Calculated properties

ZrSrSi in P4/nmm by r2SCAN (remark: the magnetic order is undecided) -> total magnetic moment per atom 0.00 μB/atom
ScFeCoO4 in R3m by r²SCAN+U -> calculated band gap 1.36 eV
ordered Sc0.8In0.2N in I4/mmm by r2SCAN -> calculated band gap 1.42 eV
FePd5Si3 in Amm2 by r2SCAN -> largest atom-resolved magnetic moment 2.04 μB, spontaneous magnetization 0.18 T, Fermi-level spin polarization magnitude 31 %, energy gain of the FM state over the most stable alternative spin configuration 7 meV per magnetic atom
Cu3VO6 in P-1 by HSE06 -> ΔEf -1.19 eV per atom
Sc2O5Se in P-1 by r²SCAN+rVV10 -> V/N 13.1 A^3/atom
Al4Ga2FeLa in P4/mmm by PBEsol -> bulk modulus B0 92 GPa
CoFeMn2 in P4mm by r2SCAN -> largest atom-resolved magnetic moment 3.41 μB, spontaneous magnetization 0.65 T, Fermi-level spin polarization magnitude 34 %
Ba2In2SnN4 in P21/m by r2SCAN -> ΔEf -0.46 eV per atom
Ti7Mn8In in Pm-3m, double counting: fixed, bands: r2scan, kelvin: 600 by r²SCAN+DMFT at 600 K with a fixed double counting, paramagnetic -> energy gap from paramagnetic DMFT 0.0 eV, maximum single-axis long-lived local moment of the paramagnetic phase from DMFT 0.94 μB, maximum instantaneous local moment along a single axis (DMFT) 2.15 μB
FeGeSi in Cmce, (110)-oriented surface, spin-restricted by r2SCAN -> specific surface energy 1.48 J m⁻²
gallium vanadate in I-4 by r2SCAN -> Li insertion capacity 140 mAh/g
FeSrSi2O6 in I4/m by r²SCAN+U -> D_calc 3.59 g cm⁻³, energy above the convex hull of competing phases 39 meV atom⁻¹
AlB2-type manganese diboride by r2SCAN -> G-modulus 165 GPa, Young modulus 387 GPa
IrSc2O6 in P-31m by r2SCAN -> V/N 11.2 A^3/atom
Ga4O3 in P1 by r2SCAN -> D_calc 5.19 g cm⁻³, energy above the convex hull of competing phases 222 meV atom⁻¹, E_coh per atom 4.13 eV per atom, DOS at the Fermi level 0.01 per eV per atom
NdYSc2O6 in R3 by r2SCAN -> D_calc 5.33 g cm⁻³, energy above the convex hull of competing phases 42 meV atom⁻¹
In2GdO4 in C2/m by r2SCAN -> ΔEf -2.31 eV per atom
GaMoB in P-3m1 by r2SCAN -> total magnetic moment per atom 0.00 μB/atom
SrO2 in P-6m2 by HSE06 -> calculated minimum vertical gap between the valence and conduction bands 4.57 eV, calculated band-gap energy (incl. SOC) 3.73 eV
VAgI3 in R3c by r²SCAN+U+rVV10 -> total magnetic moment per atom 0.60 μB/atom
AlFe2Sb in P2_1 by r²SCAN+rVV10 -> V/N 14.7 A^3/atom
Al2ZrS5 in P3m1 by r²SCAN+rVV10 -> V/N 20.8 A^3/atom
Mo7AlO12 in R-3 by r²SCAN+U -> D_calc 6.41 g cm⁻³, energy above the convex hull of competing phases 20 meV atom⁻¹